(diisopropylamino)silane adsorbed on a full inhibitor layer of aniline (bound by aniline → C6H6N* + ½ H2; 2.7 per nm²) on clean tungsten (110) surface (A = 1.48 nm², P = 10 Pa) was studied in transition-state theory on rev-vdW-DF2//r²SCAN+rVV10 (remark: not checked against measurements; the inhibitors move aside, over an unknown barrier; with estimated vibrations), where its log10 of the equilibrium fractional coverage by the intact molecule, ignoring reactions (250 °C) equals -0.5. Within ωB97M-V//r²SCAN+rVV10, the reaction Ru(dmpd)* + H2 → RuH* + Hdmpd on hydroxylated monoclinic ZrO2(-111), with 4.5 bridging OH per nm², carrying the product of O-H* + Ru(dmpd)2 → O-Ru(dmpd)* + Hdmpd (1.33 nm² cell) (remark: not checked against measurements; the precursor's own reaction is doubtful) is found to have a transition-state energy (relative to the separated reactants) of 0.52 eV, a reaction energy (from the separated reactants to the adsorbed products) of 0.14 eV and a reaction energy (from the separated reactants to the separated products, with the surface annealed) of 2.98 eV. Within transition-state theory on optB88-vdW//r²SCAN+rVV10, tetrakis(dimethylamido)hafnium adsorbed on a full inhibitor layer of octylphosphonic acid (bound by OctPO3H2 → PC8H18O3* + ½ H2; 5.7 per nm²), less one molecule per cell, on clean ruthenium (0001) surface (A = 1.57 nm², P = 10 Pa) (remark: not checked against measurements; the reference layer relaxed to a lower form; with estimated vibrations) is found to have a log10 of the equilibrium fractional coverage by the intact molecule, ignoring reactions (250 °C) of -6.3. Within transition-state theory on HSE06-D3(BJ)//r²SCAN+rVV10, tetrakis(dimethylamido)hafnium adsorbed on a full inhibitor layer of (dimethylamino)dimethyl(3,3,3-trifluoropropyl)silane (bound by SiMe2(C2H4CF3)(NMe2) + H* → SiC5H10F3* + C2H7N; 1.7 per nm²) on amorphous HfO₂ surface with an OH density of 6.7 nm⁻² (1.19 nm² supercell) (remark: not checked against measurements; one patch of a glass that a learned potential made; with estimated vibrations) is found to have a Arrhenius activation energy of molecular desorption (250 °C) of 0.73 eV, a log10 of the rate constant of molecular desorption in s⁻¹ (150 °C) of 10.3 and a log10 of the rate constant of molecular desorption in s⁻¹ (250 °C) of 12.0. The reaction C5H7N2* + H2 → IMe + H* at a full inhibitor layer of 1,3-dimethylimidazol-2-ylidene (bound by IMe → C5H7N2* + ½ H2; 3.4 per nm²) on bare TiN(100) surface (1.78 nm² supercell) was studied in r²SCAN+rVV10 (remark: this method missed its lab check on layers' densities and losses; a higher saddle may lie on the way), where its activation barrier (from the adsorbed state) equals 0.91 eV and its transition-state energy (relative to the separated reactants) equals 0.84 eV. The reaction O-H* + MoO2Cl2 → O-MoO2Cl* + HCl at a full inhibitor layer of (dimethylamino)dimethyl(3,3,3-trifluoropropyl)silane (bound by SiMe2(C2H4CF3)(NMe2) + H* → SiC5H10F3* + C2H7N; 2.1 per nm²) on amorphous SiO₂ surface with an OH density of 4.1 nm⁻² (A = 1.45 nm², P = 10 Pa) was studied in transition-state theory on HSE06-D3(BJ)//r²SCAN+rVV10 (remark: not checked against measurements; an unconfirmed saddle; one patch of a glass that a learned potential made; the slab has a lower form; with estimated vibrations), where its log10 of the net rate per site in s⁻¹, ignoring competing reactions (250 °C) equals -4.2, its log10 of the net rate per site in s⁻¹, ignoring competing reactions (400 °C) equals -3.5 and its log10 of the net rate per site in s⁻¹, ignoring competing reactions (550 °C) equals -3.0. The reaction [CHO2]* + Ru(tmm)(CO)3 → [CHO2]Ru(tmm)(CO)2* + CO (Ru(tmm)(CO)3 = tricarbonyl(trimethylenemethane)ruthenium) at a full inhibitor layer of HCOOH (bound by HCOOH → CHO2* + ½ H2; 6.7 per nm²) on clean copper (111) surface (1.48 nm² supercell) was studied in r²SCAN+rVV10 (remark: an unconfirmed saddle), where its reacting Ru-O distance at the transition state equals 2.59 Å and its reacting Ru-C distance at the transition state equals 2.65 Å. Within transition-state theory on r²SCAN+rVV10, the reaction [C4H9S]* + MoCl5 → Cl* + [C4H9S]MoCl4 at a full inhibitor layer of butanethiol (bound by BuSH + OH* → C4H9S* + H2O; 3.8 per nm²), less one molecule per cell, on disordered RuO2 layer on Ru(0001), with 3.8 OH per nm² (a model of ruthenium's native oxide) (1.57 nm² cell, gas at 10 Pa) (remark: not checked against measurements; from a constrained structure, not a true saddle; its electronic state is in doubt; one patch of a glass that a learned potential made; the reference layer relaxed to a lower form; with estimated vibrations) is found to have a log10 of the reaction probability per collision (400 °C) of -1.0. Within transition-state theory on optB88-vdW//r²SCAN+rVV10, tricarbonyl(trimethylenemethane)ruthenium adsorbed on Si(100)-(2×1), with one OH and one H on each dimer, and every OH on the same side of the row (1.18 nm² cell, gas at 10 Pa) (remark: not checked against measurements) is found to have a log10 of the equilibrium fractional coverage by the intact molecule, ignoring reactions (250 °C) of -7.7. Bis(ethylcyclopentadienyl)ruthenium adsorbed on a full inhibitor layer of butanethiol (bound by BuSH → C4H9S* + H*; 4.4 per nm²), less one molecule per cell, on unpassivated (010)-oriented NiSi (Pnma axes, with b the smallest lattice constant) (A = 1.13 nm², P = 10 Pa) was studied in transition-state theory on r²SCAN+rVV10 (remark: not checked against measurements; a better pose may have been missed; the reference layer relaxed to a lower form; the slab has a lower form; with estimated vibrations), where its log10 of the equilibrium fractional coverage by the intact molecule, ignoring reactions (250 °C) equals -9.0. Within transition-state theory on r²SCAN+rVV10, the reaction C2H5O* + H2 → EtOH + H* at a full inhibitor layer of ethanol (bound by EtOH → C2H5O* + H*; 5.1 per nm²) on clean (001) surface of C54-TiSi₂ (A = 1.57 nm², P = 10 Pa) (remark: this method missed its lab check on layers' densities and losses; other bonds change too; the loss may only thin the layer; the reference surface relaxed to a lower form; the slab has a lower form; the surface rearranged as it relaxed) is found to have a log10 of the net rate per site in s⁻¹, ignoring competing reactions (150 °C) of -11.9, a log10 of the net rate per site in s⁻¹, ignoring competing reactions (250 °C) of -8.3, a log10 of the net rate per site in s⁻¹, ignoring competing reactions (350 °C) of -6.0 and a log10 of the net rate per site in s⁻¹, ignoring competing reactions (450 °C) of -4.3. Within rev-vdW-DF2//r²SCAN+rVV10, H2 adsorbed on β-Si3N4(0001) with 6.0 OH and 6.0 NH per nm², carrying the product of O-H* + Mo(C6H6)2 → O-Mo(C6H6)(C6H6·H)* (1.50 nm² supercell) (remark: not checked against measurements; the slab has a lower form) is found to have a molecular adsorption energy (negative if bound) of -0.08 eV. Within HSE06-D3(BJ)//r²SCAN+rVV10, the reaction Ru(EtCp)* + H2 → RuH(EtCp)* + H* (with that H on an atom that held the fragment) on amorphous Ta₂O₅ with 4.7 OH per nm² after the reaction O-H* + Ru(EtCp)(dmpd) → O-Ru(EtCp)* + Hdmpd (1.27 nm² supercell) (remark: not checked against measurements; a bond of the adsorbed molecule is much longer than in the gas; one patch of a glass that a learned potential made; the precursor's own reaction is doubtful; the slab has a lower form) is found to have an activation barrier (from the adsorbed state) of 1.21 eV. The reaction HfCl4 → HfCl3* + Cl* at a full inhibitor layer of (dimethylamino)trimethylsilane (bound by SiMe3(NMe2) → SiC5H14N* + ½ H2; 1.9 per nm²), less one molecule per cell, on bare Ir(111) (1.59 nm² cell, gas at 10 Pa) was studied in transition-state theory on rev-vdW-DF2//r²SCAN+rVV10 (remark: not checked against measurements; with estimated vibrations), where its Arrhenius activation energy of the reaction from the adsorbed state (250 °C) equals 0.45 eV, its log10 of the rate constant of the reaction from the adsorbed state in s⁻¹ (250 °C) equals 8.8, its log10 of the reverse rate constant in s⁻¹ (250 °C) equals 11.0 and its log10 of the forward rate per site in s⁻¹, ignoring the reverse reaction (250 °C) equals 4.1. The reaction MoO2Br* + H2 → MoHO2* + HBr on native W oxide modelled as amorphous WO₃ at an OH density of 4.1 nm⁻², after the reaction O-H* + MoO₂Br₂ → O-MoO₂Br* + HBr (A = 1.46 nm², P = 10 Pa) was studied in transition-state theory on r²SCAN+rVV10 (remark: not checked against measurements; one patch of a glass that a learned potential made), where its Arrhenius activation energy of the reaction from the adsorbed state (250 °C) equals 0.98 eV, its log10 of the prefactor of the reaction from the adsorbed state in s⁻¹ (250 °C) equals 10.1, its log10 of the rate constant of the reaction from the adsorbed state in s⁻¹ (250 °C) equals 0.6, its log10 of the reverse rate constant in s⁻¹ (250 °C) equals 11.5, its Arrhenius activation energy of desorption of the gaseous product (250 °C) equals 0.31 eV and its log10 of the prefactor of desorption of the gaseous product in s⁻¹ (250 °C) equals 14.2. Within transition-state theory on rev-vdW-DF2//r²SCAN+rVV10, HfCl4 adsorbed on a full inhibitor layer of butanal (bound by butanal → C4H7O* + ½ H2; 5.4 per nm²) on clean platinum (111) surface (A = 1.67 nm², P = 10 Pa) (remark: not checked against measurements; the adsorbed precursor has a lower state, perhaps behind a barrier; the reference layer relaxed to a lower form; with estimated vibrations) is found to have a log10 of the equilibrium fractional coverage by the intact molecule, ignoring reactions (250 °C) of -10.3. The reaction Ru(EtCp)* + H2 → RuH* + EtCpH on amorphous MoO3 with 4.1 OH per nm² (a model of molybdenum's native oxide), carrying the product of O-H* + Ru(EtCp)2 → O-Ru(EtCp)* + EtCpH (1.46 nm² supercell) was studied in rev-vdW-DF2//r²SCAN+rVV10 (remark: not checked against measurements; one patch of a glass that a learned potential made), where its reaction energy (from the separated reactants to the separated products) equals 2.03 eV. Within ωB97M-V//r²SCAN+rVV10, the reaction O-H* + Ru(tmm)(CO)3 → O-Ru(CO)3(tmm·H)* (Ru(tmm)(CO)3 = tricarbonyl(trimethylenemethane)ruthenium) on hydroxylated rutile SnO₂(110) surface, terminal OH density 4.7 nm⁻² and bridging OH density 4.7 nm⁻² (1.29 nm² supercell) (remark: not checked against measurements; other bonds change too; sensitive to the slab's thickness) is found to have a reaction energy (from the separated reactants to the adsorbed products) of -0.46 eV.